formula & method & plasma frequency [eV] & √⟨v_F²⟩ [×10⁵ m/s] & ρλ [×10⁻¹⁶ Ω m²] \\
\hline
G-phase Zr6Ni7Al16 & r2SCAN & 2.37 & 2.68 & 28.3 \\